Simulation summary

With a search for surface states (r2SCAN+rVV10), we obtain for ordered Mg0.6Hg0.4Se [I-4m2, no. 119] a computed intrusion of empty surface bands into the bulk gap of 0.00 eV, a computed extent of occupied surface states into the band gap of 0.00 eV and a computed energy range of the band gap covered by surface states of 0.00 eV.
Calculations on a (30-1)-oriented surface of Lu12Sb3PO28 [C2/m, no. 12] with r²SCAN yield a specific surface energy of 1.1 J/m2.
With r2SCAN+rVV10, we obtain for NbSi [Pnma, no. 62] a Wulff-shape surface energy Σγ_hkl A_hkl/ΣA_hkl of 1.816 J/m2, a percentage of total facet area from the dominant form in the equilibrium morphology of 39 %, a Wulff shape flatness of 1.07, an elongation ratio of the Wulff shape of 1.22, a Wulff shape sphericity Ψ of 0.91 and an energy of formation of a 5 nm nanocrystal of -0.380 eV/atom.
With HSEsol, we obtain for Mg8Sn8Sb15O [C2] a density of 4.84 g/cm3 and a decomposition energy (negative if stable) of 138 meV per atom.
With r2SCAN+D4, we obtain for BiHf [P4/nmm, no. 129] a magnetic moment per atom of 0.0 μB per atom.
With r²SCAN, we obtain for MoVC [P3m1, no. 156] a density of 7.53 g/cm3, a decomposition energy (negative if stable) of 69 meV per atom and a total density of states (TDOS) at E_F of 0.48 per eV per atom.
Calculations on TiCu2Se3 [C2/m, no. 12] (elements: metals) with r2SCANh yield a minimum swap energy ΔE_swap over pairs of unlike atoms of 1.33 eV.
Calculations on CoSb3C8N8H20F24 [P1, no. 1] with r2SCAN+rVV10 yield a volume of 10 Å³ per atom.
Calculations on Ti7YSi8O28 [P1, no. 1] with r2SCAN+U yield a bulk modulus K of 162 GPa.
Calculations on a (010)-oriented surface of Sc5As4S [Immm, no. 71] with r²SCAN yield a specific surface energy of 0.7 J/m2.
Calculations on ULu2O6 [P2/c, no. 13] with HSE yield a computed minimum vertical gap between the valence and conduction bands of 2.93 eV.
With r2SCAN+rVV10, we obtain for SnNi2Y2 [Immm, no. 71] a density of 7.01 g/cm3, a decomposition energy (negative if stable) of 21 meV per atom, a cohesive energy E_c of 4.99 eV/atom and a total density of states (TDOS) at E_F of 0.67 per eV per atom.
With r²SCAN, we obtain for AgBaSF [P4/nmm, no. 129] a volume of 21 Å³ per atom.
With r²SCAN, we obtain for a (112)-oriented surface of Ru3MnTi4 [P4/mmm, no. 123] a specific surface energy of 2.8 J/m2.
Calculations on the (116) surface of chalcopyrite MgSiAs2 [I-42d] with r²SCAN yield a specific surface energy of 0.9 J/m2.
With RPBE, we obtain for the (112) surface of ThCo2Sn2 [P4/nmm] a DFT-RPBE adsorption energy E_ads of H of -0.45 eV, a RPBE adsorption energy of OH of -1.10 eV and a ΔE_H* − ΔE_OH* from RPBE of 0.65 eV.
Calculations on strontium tellurate [Pbcn, no. 60] with HSE yield a magnetic moment per atom of 0.0 μB per atom.
Calculations on Y3Pd2Au3 [P-62m] with r²SCAN yield a rigidity modulus of 34 GPa and a Young's modulus of 91 GPa.
Calculations on CaAg6Sn2 [R-3m] with r2SCAN+rVV10 yield a volume of 22 Å³ per atom.
With the study of a defect (r2SCAN, against HSE06's band edges), we obtain for Sn on Cu's site in Cu2HgIn2S5 [Cm] a defect formation energy for a midgap Fermi level, minimized over the allowed atomic chemical potentials of 1.39 eV.
Calculations on orthorhombic ruthenium diboride with r²SCAN yield a density of 7.58 g/cm3, a decomposition energy (negative if stable) of -14 meV per atom, a cohesive energy E_c of 6.54 eV/atom and a total density of states (TDOS) at E_F of 0.18 per eV per atom. As measured, it has a density of 7.567 g/cm³ (X-ray).
Calculations on the (0001) surface of AgZnPO4 [P63] with r²SCAN (remark: perhaps lowered by a distortion) yield a specific surface energy of 0.5 J/m2.
Calculations on Ti4Li2O9 [P-3c1, no. 165] with r²SCAN yield a magnetic moment per atom of 0.0 μB per atom.
With HSE, we obtain for Ir4Ba5NaO18 [P1, no. 1] a computed minimum vertical gap between the valence and conduction bands of 1.05 eV.